MnFeCoPt (110) (space group F4̄3m, No. 216)
functional: r2SCAN meta-GGA
surface energy per unit area: 1.99 J/m^2

film of RbCl(100) on Na₂HgO₂(001), coincidence cell 4
functional: r2SCAN+rVV10 with HSE06 band edges
valence band offset of RbCl with respect to Na₂HgO₂: -2.27 eV
conduction band offset of RbCl with respect to Na₂HgO₂: 1.23 eV

Mo₂N(001)/MgO(100) contact
functional: r2SCAN+rVV10 with HSE06 band edges
remark: this method failed a lab check: a barrier's change between two metals on one substrate
barrier height ΦBn: 1.81 eV
barrier height ΦBp: 4.88 eV

Ru(0001)/PtSi(100) interface
functional: r2SCAN+rVV10
interface separation energy: 4.06 J/m^2
minimum atom–atom distance between film and substrate: 2.27 angstrom
CPD: 0.0267 eV

P63/m LaBr3(11-20) on Fm-3m BaS(100)
functional: r2SCAN+rVV10 with HSE06 band edges
valence band offset of LaBr₃ with respect to BaS: -2.60 eV
conduction band offset of LaBr₃ with respect to BaS: -1.26 eV

BaF₂(111)/rhombohedral InSe(0001) interface
functional: r2SCAN+rVV10
interface separation energy: 0.216 J/m^2
minimum atom–atom distance between film and substrate: 3.08 angstrom
interface dipole: -0.240 eV

V₂AlC(0001)/InF₃(112̄0) interface, coincidence cell 3
functional: r2SCAN+rVV10
minimum atom–atom distance between film and substrate: 2.03 angstrom
interface dipole: -1.28 eV

β-In0.25Ga1.75O3/β-Al1.25In0.25Ga0.5O3 on β-Al0.25In0.25Ga1.5O3(001)
functional: a dielectric-dependent hybrid with spin–orbit coupling
conduction band offset of β-Al₁.₂₅In₀.₂₅Ga₀.₅O₃ with respect to β-In₀.₂₅Ga₁.₇₅O₃: 0.797 eV
calculated Eg(β-In₀.₂₅Ga₁.₇₅O₃): 4.78 eV
calculated Eg(β-Al₁.₂₅In₀.₂₅Ga₀.₅O₃): 5.82 eV

SiC(110) (F4̄3m)/GaP(110) interface
functional: r2SCAN+rVV10
interface separation energy: 2.34 J/m^2
minimum atom–atom distance between film and substrate: 1.91 angstrom
interface dipole: 0.202 eV

In₀.₁₈₇₅Ga₀.₈₁₂₅As₀.₁₈₇₅Sb₀.₈₁₂₅–Al₀.₈₇₅In₀.₁₂₅As heterointerface (substrate: InP(001))
functional: HSE06 with spin–orbit coupling
conduction band offset of Al0.875In0.125As with respect to In0.1875Ga0.8125As0.1875Sb0.8125: 0.103 eV
valence band offset of In0.1875Ga0.8125As0.1875Sb0.8125 with respect to Al0.875In0.125As: 1.14 eV
calculated Eg(In₀.₁₈₇₅Ga₀.₈₁₂₅As₀.₁₈₇₅Sb₀.₈₁₂₅): 0.438 eV
calculated Eg(In₀.₁₂₅Al₀.₈₇₅As): 1.68 eV

Fm-3m BaO(100) on P-4m2 Ga2AsP(100) [zincblende (110)], fit 2
functional: r2SCAN+rVV10 with HSE06 band edges
valence band offset of BaO with respect to Ga₂AsP: -1.33 eV
conduction band offset of BaO with respect to Ga₂AsP: 0.133 eV

P63/mmc Ti2AlN(0001) on F-43m AlSb(111)B, fit 2
functional: r2SCAN+rVV10 with HSE06 band edges
remark: this method failed a lab check: a barrier's change between two metals on one substrate
barrier height ΦBn: 1.19 eV
barrier height ΦBp: 0.363 eV

In(101)/K₃Sb(101̄0) interface, coincidence cell 2
functional: r2SCAN+rVV10
remark: this method failed a lab check: work of separation
interface separation energy: 0.799 J/m^2

film of KF(100) on InTaO₄(110)
functional: r2SCAN+rVV10 with HSE06 band edges
valence band offset of KF with respect to InTaO₄: -0.522 eV
conduction band offset of KF with respect to InTaO₄: 2.52 eV

TiC(100)/BaSnO₃(110) contact, coincidence cell 4
functional: r2SCAN+rVV10 with HSE06 band edges
remark: this method failed a lab check: a barrier's change between two metals on one substrate
barrier height ΦBn: -0.304 eV
barrier height ΦBp: 2.89 eV

NbSe₂ contact to ZrS₃ monolayer
functional: r2SCAN+rVV10
energy per unit area to separate the interface into unrelaxed slabs: 0.282 J/m^2
equilibrium interlayer distance deq: 3.35 angstrom
contact work function: 5.78 eV
vacuum-level shift ΔE_vac upon sheet adsorption: -0.118 eV

Si–Ge₀.₀₆₂₅Si₀.₉₃₇₅ heterointerface (substrate: Si₀.₇₅Ge₀.₂₅(001))
functional: HSE06 with spin–orbit coupling
conduction band offset of Ge0.0625Si0.9375 with respect to Si: 0.0465 eV
valence band offset of Si with respect to Ge0.0625Si0.9375: -0.0297 eV
calculated Eg(Si): 0.961 eV
calculated Eg(Si₀.₉₃₇₅Ge₀.₀₆₂₅): 0.978 eV

film of cubic CdSe(110) on RbLuSe₂(101̄4)
functional: r2SCAN+rVV10 with HSE06 band edges
valence band offset of CdSe with respect to RbLuSe₂: -0.163 eV
conduction band offset of CdSe with respect to RbLuSe₂: -1.43 eV

NaSc₆Bi₃ (001) (space group P4mm, No. 99)
functional: r2SCAN+rVV10
surface energy per unit area: 0.64 J/m^2

NiO(100)/cubic C(100) interface
functional: r2SCAN+rVV10
minimum atom–atom distance between film and substrate: 1.43 angstrom

Fe(100)/orthorhombic SrZrO₃(010) contact
functional: r2SCAN+rVV10 with HSE06 band edges
remark: this method failed a lab check: a barrier's change between two metals on one substrate
barrier height ΦBn: 1.80 eV
barrier height ΦBp: 3.50 eV

film of ThNiSn(110) on Sb₂S₃(100)
functional: r2SCAN+rVV10 with HSE06 band edges
valence band offset of ThNiSn with respect to Sb₂S₃: 1.24 eV
conduction band offset of ThNiSn with respect to Sb₂S₃: -0.314 eV

t-ZrO₂(101)/t-HfO₂(101) interface
functional: r2SCAN+rVV10
interface separation energy: 2.97 J/m^2
minimum atom–atom distance between film and substrate: 2.07 angstrom
interface dipole: -0.0595 eV

Zr₆CoGe₂ (space group P6̄2m, No. 189)
functional: r2SCAN meta-GGA
bulk modulus K: 124 GPa

Pnnm NiSb2(110) on Pnma MoO3(100)
functional: r2SCAN+rVV10
remark: this method failed a lab check: work of separation
interface separation energy: 0.620 J/m^2

Fm-3m ScAs(100) on P42/mnm SnO2(100)
functional: r2SCAN+rVV10
minimum atom–atom distance between film and substrate: 1.94 angstrom
interface dipole: -1.63 eV

CaI₂(0001)/MgTe(101̄0) interface
functional: r2SCAN+rVV10
interface separation energy: 0.174 J/m^2
minimum atom–atom distance between film and substrate: 3.48 angstrom
interface dipole: -0.828 eV

Pt(110)/orthorhombic CaSnO₃(100) contact, coincidence cell 2
functional: r2SCAN+rVV10 with HSE06 band edges
remark: this method failed a lab check: a barrier's change between two metals on one substrate
barrier height ΦBn: 1.72 eV
barrier height ΦBp: 2.49 eV

YNi₂Si₂ (space group I4/mmm, No. 139)
functional: r2SCAN meta-GGA
modulus of elasticity in shear: 79 GPa
modulus of elasticity in tension: 200 GPa

GaS/PdS₂ heterobilayer
functional: HSE06 with r2SCAN's spin-orbit shift
calculated Eg(PdS₂): 2.21 eV
calculated Eg(GaS): 3.30 eV

AgBr(100)/Te₂SO₇(010) interface
functional: r2SCAN+rVV10
interface separation energy: 0.191 J/m^2
minimum atom–atom distance between film and substrate: 2.54 angstrom
interface dipole: 0.382 eV

YGe(010)/NaBr(110) interface
functional: r2SCAN+rVV10
remark: this method failed a lab check: work of separation
interface separation energy: 0.539 J/m^2